Calculated properties

GGA-PBE gives Zr₃HfO₄S₂Te₂ [P1] a hole effective mass (harmonic mean over directions) of 0.619 m_0.